- InNbO4 [P2/c], Ag substituting for In, 25% Ag: PBEsol+SOC maximum local spin moment 0.696 Bohr magnetons, maximum absolute m<sub>orb</sub> over all atomic sites 0.111 Bohr magnetons
- Cs<sub>3</sub>SO<sub>4</sub>F [P-43m, cubic], Se at the F position (Se<sub>F</sub>), 1/4 substitution: r2SCAN (remark: doubtful: differences from other cells or methods may come from unequal k-meshes, smearings or other settings) maximum local spin moment 0.777 Bohr magnetons
- CsCeS<sub>2</sub> [R-3m, rhombohedral], (11-20) surface, film 4.2 angstroms in thickness: PBEsol maximum local spin moment 0.946 Bohr magnetons
- Hf<sub>2</sub>VAuC [P4/mmm, tetragonal]: PBEsol (remark: doubtful: two programs disagree under PBEsol) maximum local spin moment 0.891 Bohr magnetons
- TlMnVCl<sub>6</sub> [P312, trigonal], (11-20) surface, film 9.5 angstroms in thickness: PBEsol maximum local spin moment 4.393 Bohr magnetons
- UIr<sub>2</sub>Ge<sub>2</sub> [P4/nmm, tetragonal], (100) surface, film 8.3 angstroms in thickness: LDA (remark: not the ground state; doubtful: the result may have an error that comes from the set-up or the analysis) maximum local spin moment 1.480 Bohr magnetons
- Li<sub>2</sub>MnI<sub>5</sub> [Cm, monoclinic]: PBEsol maximum local spin moment 3.754 Bohr magnetons
- Rb<sub>2</sub>Co<sub>2</sub>NiS<sub>4</sub> [Fmmm, orthorhombic], (110) surface, film 9.8 angstroms in thickness: r2SCAN+rVV10 maximum local spin moment 1.742 Bohr magnetons
- Y<sub>3</sub>RuO<sub>6</sub> [R-3, rhombohedral]: vdW-DF-cx maximum local spin moment 1.411 Bohr magnetons
- Y6CoBr10 [P-1], (001) surface, 8.4 Å film: optB88-vdW maximum local spin moment 0.159 Bohr magnetons
- gamma-Ba<sub>4</sub>Ta<sub>2</sub>O<sub>9</sub> [P6<sub>3</sub>/m, hexagonal], P at the O position (P<sub>O</sub>) (4-fold site), 1/18 substitution: HSE06 (remark: doubtful: differences from other cells or methods may come from unequal k-meshes, smearings or other settings) maximum local spin moment 0.513 Bohr magnetons
- Tl<sub>3</sub>CoCl<sub>5</sub> [I4/mcm, tetragonal]: r2SCAN+rVV10 maximum local spin moment 2.525 Bohr magnetons
- BaMoF6, (11-20) film, about 11 Å thick (on the ordered crystal's own axes): r2SCAN maximum local spin moment 1.260 Bohr magnetons
- Gd<sub>6</sub>MoO<sub>12</sub> [R-3, rhombohedral]: MVS maximum local spin moment 6.745 Bohr magnetons
- RbCaBrI<sub>2</sub> [P2<sub>1</sub>/m, monoclinic], S at the Br position (S<sub>Br</sub>), 1/6 substitution: HISS (remark: doubtful: the result may have an error that comes from the set-up or the analysis) maximum local spin moment 0.745 Bohr magnetons
- Fe<sub>5</sub>Co<sub>3</sub>Pd<sub>2</sub> [P4/mmm, tetragonal], (101) surface, film 5.4 angstroms in thickness: r2SCAN (remark: doubtful: the result may have an error that comes from the set-up or the analysis) maximum local spin moment 3.329 Bohr magnetons
- Sr<sub>2</sub>FeO<sub>3</sub>F [I4mm, tetragonal]: r2SCAN maximum local spin moment 3.779 Bohr magnetons
- PtS (platinum monosulfide) [P4<sub>2</sub>/mmc, tetragonal], Ag at the Pt position (Ag<sub>Pt</sub>), 1/16 substitution: ωB97X maximum local spin moment 0.297 Bohr magnetons
- NpOI [P4/nmm, tetragonal], 2D form, 3 monolayers: LDA+U maximum local spin moment 4.022 Bohr magnetons
- CuZn2P2O8 [P-1], (001) surface, 18.4 Å film: r2SCAN+D3(BJ) maximum local spin moment 0.704 Bohr magnetons
- K<sub>2</sub>FeO<sub>6</sub>I [Fm-3m, cubic]: LDA (remark: not the ground state) maximum local spin moment 3.987 Bohr magnetons
- CuAgBiO<sub>4</sub> [P-1, triclinic]: HSE06 maximum local spin moment 0.682 Bohr magnetons
- Sc<sub>7</sub>NiCl<sub>12</sub> [R-3, rhombohedral]: r2SCAN maximum local spin moment 0.536 Bohr magnetons
- NaSmSe2 [R-3m], (11-20) surface, 4.2 Å film: r2SCAN maximum local spin moment 5.069 Bohr magnetons